Calculations on Ba2NbO7Ta in Cm with r²SCAN yield a mean nearest-neighbour (NN) distance of barium for a coordination number of 6 of 2.679 Å.